First-principles data

When an unsupported 6-cation-layer (010) slab cleaved from ferroelectric o-HfO₂ (Pca21) (biaxially strained by -3%, bare surfaces, polar axis [001]) is calculated with r²SCAN+rVV10 (remark: not checked against measurements), the ⟨d_bond⟩ in cation layer 1 from the surface (both faces averaged) is 2.050 Å, the ⟨d_bond⟩ in cation layer 2 from the surface (both faces averaged) is 2.084 Å and the ⟨d_bond⟩ in cation layer 3 from the surface (both faces averaged) is 2.113 Å.
When the mean spectrum of 32 random O atoms in amorphous 2:2:1 indium-gallium-zinc oxide (defect-free model, absolute energies fixed by the experimental peak of ZnO, 1 eV broadening applied) is calculated with r²SCAN with a full core hole (remark: such values missed their lab check; a learned potential made the glass), the O K-edge absorption onset at a cross section of 0.25 Mb is 531.78 eV, the centroid energy of the O K-edge absorption spectrum between 528 and 548 eV is 538.44 eV and the E_peak of the O K-edge absorption (single peak) is 533.9 eV.
When Zr(MeCp)2Me(OMe) adsorbed on bare Cu(111) (coverage 0.67 per nm², intact) is calculated with r²SCAN+rVV10 (remark: this method missed its lab check), the E_ad (negative values indicate attraction to the surface) is -1.21 eV.
We ran optB88-vdW//r²SCAN+rVV10 on the reaction Si-H* + SiH3Cl → Si-SiH3* + HCl on H/Si(110) (1 H on each first-layer Si) (A = 1.25 nm² per cell) (remark: r2SCAN+rVV10 missed its lab check on barriers) and found that its transition-state energy relative to the adsorbed state is 2.22 eV and its ΔE‡ relative to the separated reactants is 1.93 eV.
We ran HSE06 on r²SCAN geometries on an In atom (neighbours O at 2.11, 2.12, 2.14, 2.19 and 2.20 Å; nearest metal Ga at 2.91 Å; 2.12 Å from the defect) at an O vacancy (charge +1; the missing O was bonded to 1 In and 2 Ga; nearest metals Ga at 1.7 Å, In at 2.1 Å, Ga at 2.1 Å, Ga at 3.2 Å and In at 3.2 Å) in amorphous In-Ga oxide (In:Ga = 3:1) (remark: a learned potential made the glass; this form is never the stable one in HSE06) and found that its s-channel spin population in the atom's projector augmented-wave sphere is 0.021 electrons, its p component of the local spin magnetization in the PAW sphere is 0.031 electrons and its d contribution to the atomic spin moment inside the PAW sphere is 0.018 electrons.
When the near-interface indium dangling bond (backed by two phosphorus atoms and one oxygen atom) in a stack of Al₂O₃ on indium-terminated InP(001) (d = 0.4 Å into InP, measured from interface 1 (Al₂O₃ on the upper, cation-terminated (001) face of InP)) is calculated with DFT-HSE06 (remark: one site in one model; one charge is only metastable; this method failed its lab check on Si and SiC), the ε(0/-1) − E_VBM, InP is 1.44 eV, the depth of the (0/-1) level below the InP conduction band minimum is -0.12 eV, the thermodynamic charge-state transition energy (0/-1) measured from the valence band top of amorphous Al₂O₃ is 3.16 eV and the CTL (0/-1) depth below the a-Al₂O₃ CBM is 2.28 eV.
We ran r²SCAN-D4//PBE0-D3(BJ) on the gas-phase reaction SiH2(NH2Me) → SiH2 + MeNH2 (remark: not checked against measurements) and found that its bond dissociation enthalpy, ΔH_298 is 142.3 kJ mol⁻¹.
We ran RPBE//rev-vdW-DF2 on CH₃CH₂OH* → CH₂CH₂OH* + H* on Mo(110) precovered with 5.3 Br/nm² (in-plane cell area 1.12 nm²) (remark: not checked against measurements; the layer rearranges into a higher form than its reference, and a lower one may exist) and found that its ΔE_r (each adsorbed species calculated separately) is 0.55 eV.
We ran PBEsol + Boltzmann transport with electron-phonon scattering on β-MoGe2 [I4/mmm] (remark: the same calculation in r2SCAN missed its lab check on Hall coefficients for a constant mean free path) and found that its ordinary R_H (B ∥ a, B → 0, 295 K) is -6.25 ×10⁻¹⁰ m³/C, its low-field ordinary Hall coefficient R_H at 295 K for B ∥ c is 32.3 ×10⁻¹⁰ m³/C, its directional mean of the ordinary Hall coefficient for ω_cτ ≪ 1 at 295 K (R_H < 0 for electrons) is 6.59 ×10⁻¹⁰ m³/C and its phonon-limited Hall mobility at 295 K from direction-averaged transport coefficients is 20 cm² V⁻¹ s⁻¹.
We ran HSE06 (partly with r²SCAN force constants) + T-matrix and Boltzmann transport on a C_In center in ZB indium phosphide (charge state 0, 1 unpaired spin, C displaced from the lattice site, defect density 1e20 cm⁻³) (remark: the same calculation in r2SCAN missed its lab check; leaves out scattering by the defect's spin or reorientation) and found that its mean inverse phonon lifetime at 0.5 THz from defect-induced force-constant changes alone is 0.044 ns⁻¹, its mean inverse phonon lifetime at 1 THz from defect-induced force-constant changes alone is 1.3 ns⁻¹, its mean inverse phonon lifetime at 1.5 THz from defect-induced force-constant changes alone is 19 ns⁻¹, its mean inverse phonon lifetime at 2 THz from defect-induced force-constant changes alone is 57 ns⁻¹ and its mean inverse phonon lifetime at 3 THz from defect-induced force-constant changes alone is 92 ns⁻¹.
We ran ωB97M-V//r²SCAN+rVV10 on the reaction N-H* + PH2(tBu) → N-PH2* + isobutane (PH2(tBu) = (tert-butyl)phosphine) on amorphous Si2N2O with 1.7 NH2, 3.4 OH and 3.4 NH per nm² (1.18 nm² cell) (remark: r2SCAN+rVV10 missed its lab check on barriers; its edge-sharing tetrahedra may be unusually reactive; one patch of a glass that a learned potential made; the slab has a lower form) and found that its transition-state energy relative to the adsorbed state is 3.34 eV and its ΔE‡ relative to the separated reactants is 2.77 eV.
When a F_O center in monoclinic ordered Hf₀.₅Zr₀.₅O₂ [P2₁] (ordered alloy, substitution at a 2a site surrounded by 2 zirconium, 1 hafnium and 1 oxygen atoms, on average 2.21 Å away) is calculated with DFT-HSE06 (remark: the carriers may be the host's own; a charge may not be stable; this method missed its lab check), the lowest thermodynamically stable charge state is -1 e.
We ran ωB97M-V//ωB97X-D3(BJ) on gaseous GaH(OH2) (name: aquahydridogallium) and found that its Ga(4p) character of the hole left by vertical ionisation is 38 %, its H(1s) character of the hole left by vertical ionisation is 30 %, its Ga(4s) character of the hole left by vertical ionisation is 28 % and its r_rms of the orbital vacated on vertical ionisation is 1.8 Å.
We ran LAK on Heusler Cu₂InSc [Fm3̄m] (after r2SCAN structural relaxation) and found that its ballistic conductance per unit area across the (001) plane is 0.512 ×10¹⁵ S/m², its ballistic conductance per unit area across the (110) plane is 0.527 ×10¹⁵ S/m² and its ballistic conductance per unit area across the (111) plane is 0.561 ×10¹⁵ S/m².
We ran ωB97M-V//ωB97X-D3(BJ) on the unimolecular decomposition NO₂⁻ → O + NO⁻ in vacuum (remark: not checked against measurements) and found that its reaction energy for dissociation at 0 K is 5.26 eV.
We ran RPBE on Au migration by the vacancy mechanism in Au [Fm-3m] (path: a nearest-neighbour hop) (remark: the same calculation in PBEsol missed its lab check) and found that its pressure derivative of the migration barrier, dE_m/dP is 3.2 Å^3, its strain derivative of the migration barrier for biaxial strain in the (111) plane (tensile positive), minimum over orientations is -19 meV/%, its maximum ∂E_m/∂ε_biax over orientations, (111) plane, tensile strain positive is -9 meV/%, its (∂E_m/∂ε)_min over orientations, uniaxial stress along [100], tension positive is -39 meV/% and its upper limit over orientations of the slope of hopping barrier versus tensile strain, uniaxial loading along [100] is 17 meV/%.
When HCHO(a) → HCO(a) + H(a) on the Al-terminated (100) face of RuAl is calculated with rev-vdW-DF2 (remark: not checked against measurements), the ΔE_r (each adsorbed species calculated separately) is 0.58 eV.
When F on N's site in free-standing monolayer h-BN is calculated with r²SCAN+rVV10 (remark: the conduction band edge is a weakly bound state; such values missed their lab check), the (+/2+) charge transition level below the CBM is 5.81 eV, the (0/+) charge transition level below the CBM is 5.57 eV and the (-/0) charge transition level below the CBM is 0.37 eV.
When the aqueous cleavage of the Si-Si bond of Si(BH3⁻)(SiH3)(OH)-SiH3 (a cluster model of silicon with boron) by OH⁻ (3 additional explicit water molecules, 1 M etchant, direct pathway without an adduct, not the lowest path found) is calculated with ωB97M-V/SMD//B3LYP-D4 (remark: this method missed its lab check; continuum solvation is poor at so high a charge), the ΔG‡ at 25 °C (maximum rise in G from the reactants or any prior minimum) is 75.9 kJ mol⁻¹.
When the transition state of the gas-phase ligand exchange TiCpCl3 + Si2H6 → TiHCpCl2 + SiH3SiH2Cl (singlet path) is calculated with ωB97X-D3(BJ), the length of the Ti-Cl bond being cleaved is 2.44 Å, the MBO(Ti–Cl) for the breaking bond is 0.64, the length of the Si-H bond being cleaved is 1.64 Å, the MBO(Si–H) for the breaking bond is 0.43, the bond-forming Ti···H distance is 1.75 Å and the forming-bond Ti-H Mayer BO is 0.47.
We ran r²SCAN+rVV10 on wurtzite GaN doped with 16.7% B on the cation sites ((0001) layer biaxially strained by +1%, one Ga₄₀B₈N₄₈ quasirandom cell, no configurational averaging) and found that its ECN of Ga is 4.0, its d_mean(Ga), bond length is 1.942 Å, its ECN of B is 3.8, its d_mean(B), bond length is 1.642 Å, its ECN of N is 3.4 and its d_mean(N), bond length is 1.844 Å.
We ran r²SCAN with a full core hole on an O atom (neighbours Zn at 2.02 Å (which has 4 O), Zn at 2.04 Å (4 O), In at 2.13 Å (5 O), In at 2.57 Å (6 O), In at 2.62 Å (5 O); 1.77 Å from the defect) at an O vacancy (charge +2; the missing O was bonded to 3 In and 1 Zn; nearest metals In at 2.0 Å, In at 2.2 Å, In at 2.6 Å, Zn at 2.8 Å and Zn at 2.9 Å) in a-In-Zn-O (cation ratio In:Zn = 1:3) (1 eV line broadening, absolute energy scale set by the measured peak of ZnO) (remark: not checked against measurements; a learned potential made the glass; includes a lasting rearrangement of the glass) and found that its O K-edge XAS peak cross-section (1st of 3 peaks) is 1.08 Mb, its σ_abs at O K-edge peak 2 of 3 is 0.76 Mb and its absolute height of the 3rd of 3 oxygen K-edge absorption peaks is 0.43 Mb.
We ran CCSD(T)//ωB97X-D3(BJ) on gaseous GeO(OH) (name: hydroxooxogermanium) (remark: not checked against measurements) and found that its IE_v is 10.57 eV, its adiabatic IP is 9.22 eV, its vertical first electron affinity is 2.86 eV, its adiabatic electron affinity E_ea is 3.05 eV and its VDE of the anion is 3.25 eV.
We ran r²SCAN+rVV10//rev-vdW-DF2 on the elementary step Al(N(CH₃)₂)(Cp)* → Al(Cp)* + N(CH₃)₂* on the Al/Sc termination of Al₃Sc(111) (remark: the same calculation in rev-vdW-DF2 missed its lab check) and found that its energy barrier for the surface reaction from the adsorbed initial state is 0.85 eV.
We ran HISS on a near-interface Ga dangling bond with three N back-bonds at Si₃N₄ on both polar faces of Al₀.₂₅Ga₀.₇₅N (Al₀.₂₅Ga₀.₇₅N side of interface 1 with Si₃N₄ (Al₀.₂₅Ga₀.₇₅N(0001), metal polarity), distance 0.6 Å) (remark: one site in one model; a metastable level in HSE06; the same calculation in HSE06 failed its lab check on Si and SiC) and found that its ε(+1/0) − E_VBM, Al₀.₂₅Ga₀.₇₅N is 3.38 eV.
We ran transition-state theory on optB88-vdW//r²SCAN+rVV10 on the reaction N-H* + MoCl5 → N-MoCl4* + HCl on α-cristobalite SiO₂(101) surface with 4.9 NH₂ groups per nm² (cell footprint 1.63 nm², gas pressure set to 10 Pa) (remark: r2SCAN+rVV10 missed its lab check on sticking probabilities; the adsorbed by-product has given its proton to another atom; the slab has a lower form; the surface is metastable, as it has a lower form) and found that its log₁₀ of the net reaction rate per surface site (s⁻¹) at 150 °C, side reactions ignored is 4.1, its log₁₀ of the net reaction rate per surface site (s⁻¹) at 250 °C, side reactions ignored is 4.1, its log₁₀ of the net reaction rate per surface site (s⁻¹) at 350 °C, side reactions ignored is 4.1 and its log₁₀ of the net reaction rate per surface site (s⁻¹) at 450 °C, side reactions ignored is 4.1.
When solid Si3O2Cl8 (SMILES Cl[Si](Cl)(Cl)O[Si](Cl)(Cl)O[Si](Cl)(Cl)Cl) (crystalline molecular solid, Pnma symmetry, primitive-cell Z = 4) is calculated with PBE0-D4//rev-vdW-DF2 (remark: the same calculation in rev-vdW-DF2 missed its lab check on differences between like compounds; melting and decomposition are ignored; a very soft mode may overstate the entropy and pressure), the log10(p_vap/Pa) at 0 °C is -2.2, the log10(p_vap/Pa) at 25 °C is -0.7, the log10(p_vap/Pa) at 50 °C is 0.7, the log10(p_vap/Pa) at 100 °C is 2.8 and the temperature giving 1 Torr saturation vapor pressure over the solid is 356 K.
When heavily doped InGaZnO₄ (R3m) in which 3.1×10²¹ niobium atoms per cm³ replace 25% of the zinc atoms (layered Ga/Zn ordering, periodically repeated neutral impurities, r2SCAN lattice of the pure host crystal, spin-orbit coupling not included) is calculated with TASK on r²SCAN geometries (remark: the same calculation in HSE06 missed its lab check), the Burstein–Moss shift ΔE_BM (undoped host, rigid bands, same electron concentration) is 1.906 eV, the optical mass for the same number of electrons added to the frozen bands of the undoped host is 0.655 mₑ and the unscreened plasma energy of the undoped host in the rigid-band approximation at the same electron concentration is 2.54 eV.
We ran r²SCAN+rVV10 on w-Al₀.₅₄₆Sc₀.₄₅₄N with a 180° domain wall on (213̄0) (IDB* with kinks 2.5 u.c. apart, migration step = shift of the existing kinks, one random sample, N = 216 sites) (remark: not checked against measurements) and found that its E_DW is 201 mJ/m².
We ran DFT-r2SCAN on F-43m InAs containing 6.6×10²⁰ cm⁻³ of Ge_As defects (3.7% of As sites) (periodic doping, neutral charge state, lattice vectors held at pristine r2SCAN+rVV10 values, SOC off) (remark: not checked against measurements) and found that its valence band maximum minus Fermi energy for the pristine crystal with an equal number of holes in the rigid-band picture is 0.203 eV and its DOS(E_F) of the pristine host under equivalent rigid-band hole doping is 5e+21 per eV per cm³.
When Mo(CO)₅(N₂)(g) dissociating to Mo(CO)₅(g) and N₂(g) is calculated with r²SCAN-D4//ωB97X-D3(BJ) (remark: not checked against measurements), the ΔE_diss(0 K) is 0.92 eV.
When an isolated pair of neutral He and Hg atoms (lowest electronic state found, head-on collision, by centre-of-mass energy) is calculated with scalar-relativistic Hartree-Fock (remark: not checked against measurements), the internuclear separation at closest approach for E = 1000 eV is 0.3082 Å and the internuclear separation at closest approach for E = 3000 eV is 0.1873 Å.